Calculated properties

ilmenite-type ZnSiO₃ [No. 148], substitutional arsenic on the silicon site, 1 of 8 replaced; DFT-r2SCAN; lattice parameter a 4.809 Å; unit cell dimension c 13.82 Å; avg. dopant–NN distance (6 neighbors) 1.970 Å; relative variation of the volume per atom 2.555 %
ordered Mg₀.₃₇₅Cd₀.₅Zn₀.₁₂₅O [No. 25]; HISS; calculated largest energy gap near the Fermi level 2.936 eV; calculated energy gap between occupied and unoccupied states 2.936 eV